DFT results

DFT-r2SCAN gives Y2Sc3RuSn2 (#123) a shear elastic modulus of 46 GPa and a Young's modulus of 114 GPa.
DFT-r2SCAN gives K5AgPb3I12 (#6) a shear elastic modulus of 4 GPa and a Young's modulus of 9 GPa.
DFT-r2SCAN predicts that Co3Ni2Pt (#5) has a shear elastic modulus of 91 GPa and a Young's modulus of 240 GPa.
DFT-r2SCAN predicts that Lu7InCr12O48 (#5) has a shear elastic modulus of 30 GPa and a Young's modulus of 80 GPa.
r2SCAN+rVV10 predicts that Eu2RuH6 (#225) has a shear elastic modulus of 34 GPa and a Young's modulus of 86 GPa.
r2SCAN+rVV10 predicts that RbGe4Nb16Te16 (Pm) has a shear elastic modulus of 15 GPa and a Young's modulus of 38 GPa.
DFT-r2SCAN predicts that Hf5CO8 (#164) has a shear elastic modulus of 120 GPa and a Young's modulus of 313 GPa.
r2SCAN+D4 gives Hf2ZrSe6 (P-3m1) a shear elastic modulus of 16 GPa and a Young's modulus of 42 GPa.
DFT-PBEsol predicts that TaCu6Ga6 (#71) has a shear elastic modulus of 69 GPa and a Young's modulus of 178 GPa.
r2SCAN+rVV10 gives Sr20Ag33 (#8) a shear elastic modulus of 16 GPa and a Young's modulus of 42 GPa.
DFT-r2SCAN gives LiAcMgN2 (#10) a shear elastic modulus of 60 GPa and a Young's modulus of 151 GPa.
DFT-r2SCAN gives La3Ru (#62) a shear elastic modulus of 13 GPa and a Young's modulus of 35 GPa.
DFT-r2SCAN gives CsRh5IrAl4Te2 (#47) a shear elastic modulus of 51 GPa and a Young's modulus of 124 GPa.
DFT-PBEsol gives BaO (#194) a shear elastic modulus of 30 GPa and a Young's modulus of 81 GPa. In experiments on BaO (rock salt, Fm-3m), the shear modulus is 36.79 GPa (296 K, adiabatic, Hill average of single-crystal constants, ultrasonic pulse).
DFT-r2SCAN gives Ba5Sc2NbO9Br2 (#99) a shear elastic modulus of 39 GPa and a Young's modulus of 97 GPa.
DFT-r2SCAN predicts that Zr6NiSb2 (#189) has a shear elastic modulus of 67 GPa and a Young's modulus of 170 GPa.